Simulation summary

A neutral Mn-on-Co antisite (next to 2 Fe, 2 Mn and 4 Si) in MnFe2Co6Si3 (space group I4/mmm) (24-atom cell, from the pure elements) was studied in PET-OMat-S (machine-learned potential), where its E_f equals 0.07 eV.
The neutral Va_{Zn} defect in La2NiZnO6 (space group R-3, rhombohedral) (vs. pure elements, 40 atoms/cell) was studied in PBE (remark: doubtful: it includes the strain energy of another functional's geometry), where its E_f equals 4.16 eV.